Computed values

- Si0.5Ge0.5(100)-(2×1), with one Cl on each dimer atom versus amorphous SiO2 with 4.1 OH per nm², initial uptake of GeH4 with no inhibitor, precursor at 10 Pa: transition-state theory on r2SCAN+rVV10 (no better than guessing on published processes) (remark: this method missed its lab check on sticking probabilities; first steps on ideal surfaces, not a film's selectivity; one patch of a glass that a learned potential made; the limits are for a further step that takes 1 s or no time; the reference surface relaxed to a lower form; the slab has a lower form; this approach missed its lab check on selectivity) lower limit of log10 of the uptake-rate selectivity for Cl-terminated SiGe over SiO2 at 400 °C -5.3, lower limit of log10 of the uptake-rate selectivity for Cl-terminated SiGe over SiO2 at 500 °C -6.3, lower limit of log10 of the uptake-rate selectivity for Cl-terminated SiGe over SiO2 at 600 °C -7.2, upper bound on the difference in log10 uptake rate at 400 °C (Cl-terminated SiGe minus SiO2) 1.5, upper bound on the difference in log10 uptake rate at 500 °C (Cl-terminated SiGe minus SiO2) 1.4, upper bound on the difference in log10 uptake rate at 600 °C (Cl-terminated SiGe minus SiO2) 1.3